DFT results

Na5Tb4Si4O16F (space group I-4) by DFT-r2SCAN → electron effective mass 0.52 m_e